Formula; Symmetry; System; Functional; Remark; Result
indium monophosphide; F4̄3m; in shear on (111) along [1-10], other stresses relaxed; DFT (PBEsol); the same calculation in r2SCAN missed its lab check; theoretical shear strength at the first true-stress peak 4.65 GPa
nitrogen substituting for oxygen in amorphous indium zinc oxide with In:Zn = 1:1; -; at an O site originally bonded to Zn at 1.95 Å, In at 2.05 Å, In at 2.11 Å; HISS; "a learned potential made the glass; not checked against measurements, and a related check on crystals missed; a single hole may be bound too weakly; one site in one model"; effective U of the defect -0.32 eV
aqueous conversion of [Mo(OH)5(H2O)]⁻ (distorted octahedral, triplet) to [MoO(OH)3(H2O)]⁻ (trigonal bipyramidal, singlet); -; balanced by liquid water; r2SCAN-D4/SMD//B3LYP-D4 with no outer waters; not checked against measurements; standard Gibbs energy change at 25 °C 30.6 kJ/mol
S_Al in CoAl(110) (Al/Co-terminated, site depth 4.1 Å); -; -; rev-vdW-DF2; -; "S height above the topmost atoms of the clean surface -4.13 Å; off-site relaxation distance of sulfur 0.00 Å; minimum S–Co interatomic distance 2.27 Å; QTAIM charge of S -0.70 e; largest shift in a host atom's position 0.17 Å"
gas-phase reaction Se(OEt)2 + NH3 → Se(NH2)(OEt) + EtOH; -; -; r2SCAN-D4//PBE0-D3(BJ); "not checked against measurements; the barrier from the reactants' complex may be much higher"; Δ‡H (one step, 298 K, from separated reactants) 113.7 kJ/mol
reaction H2O* + O* → 2 OH* on Mo/Si-terminated tetragonal MoSi2(110); -; -; rev-vdW-DF2; "this method missed its lab check; a lower minimum lies just before the saddle"; barrier height from the separately adsorbed reactants 0.27 eV
Nb + Hf system (two neutral atoms in free space); -; lowest electronic state found, classical scattering by the repulsive part of the potential, by centre-of-mass energy; scalar-relativistic ωB97M-V; not checked against measurements; "σMT(E = 100 eV) 4.75 Å²; σMT(E = 300 eV) 3.17 Å²; σMT(E = 1000 eV) 1.86 Å²; σMT(E = 3000 eV) 1.04 Å²"
melt-quenched amorphous InGaZnO₄ (quench rate 270 K/ps); -; "Ga atom (with a share of the trapped electrons; neighbours O at 1.83, 1.86 and 1.89 Å; nearest metal In at 2.63 Å; 3.99 Å from the defect) at interstitial H (charge -1; as a hydroxyl; nearest metals Ga at 2.2 Å, Ga at 2.3 Å, Ga at 2.6 Å, Zn at 2.7 Å and Ga at 2.8 Å)"; r2SCAN meta-GGA; "not checked against measurements; a learned potential made the glass; metals trap two of the electrons, and in HSE06 such forms are almost never as stable as charge +1; includes a lasting rearrangement of the glass; without the cell's charged background, about 0.2 eV higher per unit of positive charge; with the core hole its sign may differ"; "ΔEB(Ga 1s, initial state) with respect to the pristine-film Ga average -0.01 eV; initial-state Ga 1s core-level shift (CLS) from the same atom's binding energy in the pristine structure 0.07 eV"
reaction MoO2(acac)2* → MoO2(CH3C(O)CC(CH3)O)(acac)* + H* on Mo(110); -; acac: acetylacetonate; harmonic transition-state theory on r2SCAN+rVV10//rev-vdW-DF2; "the same calculation in rev-vdW-DF2 missed its lab check on barriers; close to its periodic image, so may depend on the cell's size"; log₁₀(k_−1/s⁻¹), reverse step, per site with θ = 1 for each reacting adsorbate, T = 300 °C -4.5
wurtzite AlN with Si on 6.25% of the cation sites and compensating vacancies on 2.08% of the cation sites; -; (0001) film at -3% biaxial strain, one quasi-random Al44Si3N48 cell, single domain; DFT (PBEsol); not checked against measurements; "C11 420 GPa; C12 175 GPa; C13 108 GPa; C33 427 GPa; C44 94 GPa"
a-In₂O₃; -; "O atom (bonded to 4 In; 3.14 Å from the defect) at an O vacancy holding one H (charge +1; as H on metal; the missing O was bonded to 3 In; nearest metals In at 2.0 Å, In at 2.2 Å, In at 2.5 Å, In at 3.2 Å and In at 3.7 Å)"; r2SCAN meta-GGA; "not checked against measurements; a learned potential made the glass; without the cell's charged background, about 0.2 eV higher per unit of positive charge; with the core hole its sign may differ"; "ΔEB(O 1s, initial state) with respect to the pristine-film O average 0.53 eV; initial-state O 1s core-level shift (CLS) from the same atom's binding energy in the pristine structure 0.00 eV"
non-crystalline Al₂O₃ carrying 7.2 OH per nm² of surface; -; "Cl atom (bonded to Al; accepting 2 H bonds from O) of intact adsorbed AlMe2Cl, coverage 0.90 per nm²"; r2SCAN+rVV10; "one small patch, and a learned potential made the glass; the surface is metastable, as it has a lower form; a bond of the surface opens"; "interatomic distance between bonded Cl and Al atoms 2.24 Å; shortest H···acceptor distance among hydrogen bonds accepted from O 2.15 Å; vertical distance above the highest heavy atom of the adsorbate-free surface -0.4 Å"
Rb + Ba system (two neutral atoms in free space); -; lowest electronic state found, spin-unrestricted; scalar-relativistic r2SCAN; -; "⟨S²⟩(R = 1.4 Å) 3.76; ⟨S²⟩(R = 1.5 Å) 3.76; ⟨S²⟩(R = 1.6 Å) 0.76; ⟨S²⟩(R = 1.8 Å) 0.76; ⟨S²⟩(R = 2 Å) 0.76; ⟨S²⟩(R = 2.2 Å) 0.97"
initially bare m-HfO₂(1̄11) after substitution of 1.5 O/nm² by 2 Br per O removed; -; reaction O(surface) + 2 HBr(g) → 2 Br(surface) + H2O(g), 1.31 nm² cell; rev-vdW-DF2//r2SCAN+rVV10; not checked against measurements; "ΔEr averaged over coverage from 0 to this value -2.00 eV; mean energy of reaction for raising the coverage from 0.8 per nm² to this value -1.90 eV"
gaseous ZrF(OH); -; name: fluoro(hydroxo)zirconium; binary-encounter-Bethe (BEB) theory on Hartree-Fock orbitals with an ωB97M-V threshold; "not checked against measurements; its ionization threshold is unsure; Hartree-Fock's electronic state may differ from DFT's; a ground state's spin is unsure"; "total electron-impact ionization cross section at 8 eV 0.334 Å²; total electron-impact ionization cross section at 10 eV 0.931 Å²; total electron-impact ionization cross section at 12 eV 1.48 Å²; total electron-impact ionization cross section at 15 eV 2.21 Å²; total electron-impact ionization cross section at 20 eV 3.56 Å²; total electron-impact ionization cross section at 30 eV 5.45 Å²"
zirconium(IV) silicate; I4₁/amd; Y incorporated on the Zr sublattice (Y_Zr), in its lowest form at each charge; HSEsol; "the supercell may bias an open shell's anisotropy; not checked against measurements"; "slope of the defect formation energy versus biaxial strain in the (001) plane (tensile positive) for charge state 0 -140 meV/%; strain derivative of the defect formation energy for uniaxial stress along [100] (tensile strain positive), charge state 0, minimum over defect orientations -73 meV/%; strain derivative of the defect formation energy for uniaxial stress along [100] (tensile strain positive), charge state 0, maximum over defect orientations -59 meV/%"